{"compound": "PtSi", "space_group": "Pnma, No. 62", "system": "free-standing (010) slab, 0.54 nm thick,, number of atomic layers N = 3", "method": "PBEsol on rescaled r2SCAN geometries", "remark": "not checked against measurements", "E − E_bulk per atom at 0 K [eV/atom]": 0.583, "excess energy per unit nominal surface area at 0 K [J/m²]": 1.69}
{"compound": "Ta", "space_group": "Im-3m, No. 229", "system": "free-standing [100] nanowire (d = 1.52 nm), 33 atoms per unit cell", "method": "RPBE on rescaled r2SCAN geometries", "remark": "not checked against measurements", "E − E_bulk per atom at 0 K [eV/atom]": 0.718, "excess energy per unit nominal surface area at 0 K [J/m²]": 2.36}
{"compound": "Al3Sc", "space_group": "Pm-3m, No. 221", "system": "free-standing [110] nanowire (d = 0.55 nm), wire stoichiometry Al6Sc2, 8 atoms in the 1D unit cell", "method": "r²SCAN", "remark": "not checked against measurements", "E − E_bulk per atom at 0 K [eV/atom]": 1.160, "excess energy per unit nominal surface area at 0 K [J/m²]": 1.49}
{"compound": "Cu", "space_group": "Fm-3m, No. 225", "system": "free-standing (100) slab, 1.79 nm thick,, number of atomic layers N = 10", "method": "r²SCAN", "remark": "not checked against measurements", "E − E_bulk per atom at 0 K [eV/atom]": 0.136, "excess energy per unit nominal surface area at 0 K [J/m²]": 1.71}
{"compound": "Ir", "space_group": "Fm-3m, No. 225", "system": "free-standing (100) slab, 0.39 nm thick,, number of atomic layers N = 2", "method": "RPBE on rescaled r2SCAN geometries", "remark": "not checked against measurements; the relaxation wasn't fully converged", "E − E_bulk per atom at 0 K [eV/atom]": 1.238, "excess energy per unit nominal surface area at 0 K [J/m²]": 2.62}
{"compound": "IrAl", "space_group": "Pm-3m", "system": "free-standing 0.43 nm thick (111) film, 5 atomic layers, both faces Al-terminated", "method": "PBEsol on rescaled r2SCAN geometries", "remark": "not checked against measurements", "E − E_bulk per atom (0 K, μ of excess atoms set to that of metallic Al) [eV/atom]": 0.691, "surface energy per nominal area at 0 K (excess atoms referenced to Al metal) [J/m²]": 1.79}
{"compound": "W", "space_group": "Im-3m, No. 229", "system": "free-standing [100] nanowire (d = 0.44 nm), 3 atoms per unit cell", "method": "PBEsol on rescaled r2SCAN geometries", "remark": "not checked against measurements", "E − E_bulk per atom at 0 K [eV/atom]": 3.514, "excess energy per unit nominal surface area at 0 K [J/m²]": 3.91}
{"compound": "CoAl", "space_group": "Pm-3m, No. 221", "system": "free-standing [110] nanowire (d = 0.46 nm), wire stoichiometry Al3Co3, 6 atoms in the 1D unit cell", "method": "GGA-PBEsol", "remark": "not checked against measurements; partly reconstructed from the ideal cut", "E − E_bulk per atom at 0 K [eV/atom]": 1.742, "excess energy per unit nominal surface area at 0 K [J/m²]": 2.88}